At the ωB97X-D3(BJ) (ωB97X-V for some structures) level, an intermediate complex in the ligand exchange MoOF4 + Al(CH3)3 → MoO(CH3)F3 + Al(CH3)2F in the gas phase (singlet, with both the old and the new bonds) shows a molar entropy at 298 K and 1 bar referenced to the isolated reactants of -170.9 J/(mol K).